{"compound": "RhSi", "space_group": "Pnma, orthorhombic", "system": "additional atom of phosphorus, in a Si site, the original Si pushed off it", "method": "PBEsol + defect scattering theory", "remark": "not checked against measurements; only the initial slope, as a whole at.% may add far less; less reliable, as a host atom has left its site; may depend on the cell's size; probably only metastable against splitting into two defects; may not be converged with the cell's size", "orientationally averaged specific residual resistivity (dilute limit) [μΩ cm per at.%]": 210}
{"compound": "CoSi2", "space_group": "Fm-3m, cubic", "system": "nearest-neighbor Nb_i–V_Co pair, in a hole beside the vacant site", "method": "PBEsol + defect scattering theory", "remark": "not checked against measurements", "residual resistivity increase per at.% of defects, dilute limit [μΩ cm per at.%]": 20.0}
{"compound": "AuAl2", "space_group": "Fm-3m", "system": "O at a vacancy of Au near Au on Al's site", "method": "RPBE + defect scattering theory", "remark": "not checked against measurements; spin-orbit coupling would change it", "residual resistivity increase per at.% of defects, dilute limit [μΩ cm per at.%]": 18.2}
{"compound": "YAl2", "space_group": "Fd-3m, cubic", "system": "nearest-neighbor N_i–V_Y pair", "method": "LAK + defect scattering theory", "remark": "not checked against measurements", "residual resistivity increase per at.% of defects, dilute limit [μΩ cm per at.%]": 62.5}
{"compound": "Al3Pt2", "space_group": "P-3m1, trigonal", "system": "O at a vacancy of Pt near Pt on Al's site, replacing one 1a Al atom", "method": "LAK + defect scattering theory", "remark": "not checked against measurements", "orientationally averaged specific residual resistivity (dilute limit) [μΩ cm per at.%]": 49.4}
{"compound": "ZrAl3", "space_group": "I4/mmm, tetragonal", "system": "nearest-neighbor C_i–V_Al pair, vacancy on the 4e Al site, in a hole beside the vacant site, D023 structure", "method": "PBEsol + defect scattering theory", "remark": "not checked against measurements", "orientationally averaged specific residual resistivity (dilute limit) [μΩ cm per at.%]": 22.5}
{"compound": "NiAl3", "space_group": "Pnma, orthorhombic", "system": "nearest-neighbor N_i–V_Al pair, Al vacancy at Wyckoff 4c", "method": "LAK + defect scattering theory", "remark": "not checked against measurements; a host atom left its site as it relaxed", "orientationally averaged specific residual resistivity (dilute limit) [μΩ cm per at.%]": 48.7}
{"compound": "ZrSi2", "space_group": "Cmcm, orthorhombic", "system": "nearest-neighbor N_i–V_Si pair, vacancy on the 4c Si site whose nearest neighbor is Si at 2.39 Å, in a hole beside the vacant site", "method": "PBEsol + defect scattering theory", "remark": "not checked against measurements", "orientationally averaged specific residual resistivity (dilute limit) [μΩ cm per at.%]": 59.7}
{"compound": "Ni3Si", "space_group": "Pm-3m, cubic", "system": "additional atom of silicon, in a Ni site, the original Ni pushed off it", "method": "r2SCAN + defect scattering theory", "remark": "not checked against measurements; less reliable, as a host atom has left its site", "residual resistivity increase per at.% of defects, dilute limit [μΩ cm per at.%]": 111}
{"compound": "TiSi2", "space_group": "Fddd, orthorhombic", "system": "nearest-neighbor H_i–V_Ti pair, a < b < c", "method": "LAK + defect scattering theory", "remark": "not checked against measurements", "orientationally averaged specific residual resistivity (dilute limit) [μΩ cm per at.%]": 29.5}
{"compound": "Hf2Si", "space_group": "I4/mcm, tetragonal", "system": "nearest-neighbor N_i–V_Hf pair", "method": "r2SCAN + defect scattering theory", "remark": "not checked against measurements", "orientationally averaged specific residual resistivity (dilute limit) [μΩ cm per at.%]": 80.2, "residual resistivity increase per at.% of defects along [100], dilute limit [μΩ cm per at.%]": 105, "Δρ_0,c per at.% in the dilute limit [μΩ cm per at.%]": 31.2}
{"compound": "Ni2Al3", "space_group": "P-3m1", "system": "interstitial W next to a vacancy of Ni, in a hole beside the vacant site", "method": "RPBE + defect scattering theory", "remark": "not checked against measurements", "orientationally averaged specific residual resistivity (dilute limit) [μΩ cm per at.%]": 50.8}
{"compound": "AlCu", "space_group": "C2/m, monoclinic", "system": "F_i, β = 125° cell, defect forces one Cu out of its lattice position", "method": "LAK + defect scattering theory", "remark": "not checked against measurements; less reliable, as a host atom has left its site", "orientationally averaged specific residual resistivity (dilute limit) [μΩ cm per at.%]": 14.7}
{"compound": "PtSi", "space_group": "Pnma", "system": "rearranged defect that began as C on Pt's site", "method": "r2SCAN + defect scattering theory", "remark": "not checked against measurements; the crystal distorts easily, so it may depend on the cell; a host atom left its site as it relaxed", "orientationally averaged specific residual resistivity (dilute limit) [μΩ cm per at.%]": 41.6}
{"compound": "Al3Hf", "space_group": "I4/mmm", "system": "interstitial O next to a vacancy of Hf, D022 structure", "method": "RPBE + defect scattering theory", "remark": "not checked against measurements", "orientationally averaged specific residual resistivity (dilute limit) [μΩ cm per at.%]": 36.6}
{"compound": "AlOs", "space_group": "Pm-3m, cubic", "system": "nearest-neighbor C_i–V_Os pair", "method": "RPBE + defect scattering theory", "remark": "not checked against measurements; spin-orbit coupling would change it", "residual resistivity increase per at.% of defects, dilute limit [μΩ cm per at.%]": 11.5}
{"compound": "TiAl2", "space_group": "Cmmm, orthorhombic", "system": "nearest-neighbor N_i–V_Al pair, vacant Al 4j position, a axis shorter than b", "method": "RPBE + defect scattering theory", "remark": "not checked against measurements", "orientationally averaged specific residual resistivity (dilute limit) [μΩ cm per at.%]": 34.4}
{"compound": "MoAl5", "space_group": "R-3c, rhombohedral", "system": "nearest-neighbor N_i–V_Al pair, vacancy on the 12c Al site, in a hole beside the vacant site", "method": "r2SCAN + defect scattering theory", "remark": "not checked against measurements; probably only metastable against splitting into two defects", "orientationally averaged specific residual resistivity (dilute limit) [μΩ cm per at.%]": 29.0, "residual resistivity increase per at.% of defects along [100], dilute limit [μΩ cm per at.%]": 31.3, "Δρ_0,c per at.% in the dilute limit [μΩ cm per at.%]": 24.4}
{"compound": "Al3V", "space_group": "I4/mmm", "system": "interstitial N next to a vacancy of Al, vacancy on the 2b Al site, D022 structure", "method": "RPBE + defect scattering theory", "remark": "not checked against measurements; only the initial slope, as a whole at.% may add far less; may not be converged with the cell's size", "orientationally averaged specific residual resistivity (dilute limit) [μΩ cm per at.%]": 66.4}
{"compound": "W5Si3", "space_group": "I4/mcm", "system": "O at a vacancy of W near W on Si's site, replacing one 8h Si atom", "method": "LAK + defect scattering theory", "remark": "not checked against measurements; spin-orbit coupling would change it", "orientationally averaged specific residual resistivity (dilute limit) [μΩ cm per at.%]": 98.6}
{"compound": "ReAl6", "space_group": "Cmcm, orthorhombic", "system": "nearest-neighbor O_i–V_Al pair, vacant Al 8f position", "method": "r2SCAN + defect scattering theory", "remark": "not checked against measurements; only the initial slope, as a whole at.% may add far less; only metastable, as the same atoms are lower as a pair", "orientationally averaged specific residual resistivity (dilute limit) [μΩ cm per at.%]": 65.8, "residual resistivity increase per at.% of defects along [100], dilute limit [μΩ cm per at.%]": 96.8, "b-axis residual resistivity per atomic percent in the dilute limit [μΩ cm per at.%]": 49.9, "Δρ_0,c per at.% in the dilute limit [μΩ cm per at.%]": 50.8}
{"compound": "Nb", "space_group": "Im-3m", "system": "interstitial N next to a vacancy of Nb", "method": "PBEsol + defect scattering theory", "residual resistivity increase per at.% of defects, dilute limit [μΩ cm per at.%]": 8.08}
{"compound": "Al2Cu", "space_group": "I4/mcm, tetragonal", "system": "nearest-neighbor F_i–V_Cu pair, in a hole beside the vacant site", "method": "PBEsol + defect scattering theory", "remark": "not checked against measurements; another form has nearly the same energy", "orientationally averaged specific residual resistivity (dilute limit) [μΩ cm per at.%]": 7.07}